{"compound": "KGaCl4", "space_group": "Pnna", "method": "HSE06", "computed minimum direct band gap [eV]": 5.94}
{"compound": "Nb8C7", "space_group": "P4332", "method": "r²SCAN", "imaginary part of the interband dielectric function averaged over 800–2500 nm": 53.7, "mean absorption cross section per unit volume of a small sphere in water at wavelengths from 700 to 1350 nm [μm² per μm³]": 4.1, "mean absorption cross section per unit volume of a small sphere in water at wavelengths from 400 to 700 nm [μm² per μm³]": 17.2}